First-principles data

compound; space group; case; theory; remark; surface energy [J/m²]
gadolinium oxytelluride (Gd₂O₂Te); #139; (101) surface plane, d_slab = 11.2 Å; MACE-MPA-0 (machine-learned potential); -; 0.96
K₂SrCd₂O₄; #12; (010) surface plane, d_slab = 5.6 Å; r2SCAN+D3(BJ)-ATM; -; 0.79
hexagonal iron germanide; -; (10-11) surface plane, d_slab = 10.6 Å; HSE12s; doubtful: it includes the strain energy of another functional's geometry; 1.77
KTlS; P21/m; (100) surface, 22.2 Å film; vdW-DF3-opt1; doubtful: it includes the strain energy of another functional's geometry; 0.26